- CsO₄Br (#216): DFT (r2SCAN) (remark: doubtful) reciprocal of the direction-averaged inverse hole effective mass 3.051 m_0
- Al₅P₂As₃ (#160): DFT (r2SCAN) reciprocal of the direction-averaged inverse hole effective mass 0.318 m_0
- CdSr₄S₅ (#139): r²SCAN+D4 reciprocal of the direction-averaged inverse hole effective mass 0.703 m_0
- CdMg₅TeS₂Se₃ (#25): DFT (r2SCAN) reciprocal of the direction-averaged inverse hole effective mass 0.416 m_0, Mg₅CdS₃Se₃–Mg₅CdTe₃Se₃ mixing energy (Pmm2 endmembers as reference) 23.16 meV atom⁻¹
- Cu2HgSnSSe3 (Cm): HISS+SOC reciprocal of the direction-averaged inverse hole effective mass 0.239 m_0
- CdMg3ZnS2Te3 (Cm): r²SCAN+rVV10 reciprocal of the direction-averaged inverse hole effective mass 0.630 m_0, CdZn₄S₂Te₃–CdMg₄S₂Te₃ mixing energy (Cm endmembers as reference) 37.35 meV atom⁻¹
- Al₅P₂AsSb₂ (#119): DFT (r2SCAN) (remark: doubtful) reciprocal of the direction-averaged inverse hole effective mass 0.296 m_0
- SiSbSe₃ (#148): r²SCAN+D3(BJ) reciprocal of the direction-averaged inverse hole effective mass 0.580 m_0, Hill-averaged shear modulus G_H 14.78 GPa, aggregate Young's modulus Y (VRH) 37.83 GPa, second-order elastic constant C11 81.10 GPa, second-order elastic constant C12 31.24 GPa
- CaBa₂F₆ (#71): WC (remark: doubtful) reciprocal of the direction-averaged inverse hole effective mass 4.118 m_0
- GaAg₂BTe₄ (#82): DFT (r2SCAN) reciprocal of the direction-averaged inverse hole effective mass 0.232 m_0, Hill-averaged shear modulus G_H 20.55 GPa, aggregate Young's modulus Y (VRH) 54.61 GPa, second-order elastic constant C11 75.25 GPa, second-order elastic constant C12 41.04 GPa, second-order elastic constant C13 44.87 GPa
- ZnCd₂MgO₄ (#6): DFT (r2SCAN) reciprocal of the direction-averaged inverse hole effective mass 0.619 m_0
- MgCu2SiS4 (I-42m): DFT-LDA reciprocal of the direction-averaged inverse hole effective mass 0.591 m_0, Hill-averaged shear modulus G_H 29.48 GPa, aggregate Young's modulus Y (VRH) 79.63 GPa, second-order elastic constant C11 118.0 GPa, second-order elastic constant C12 81.57 GPa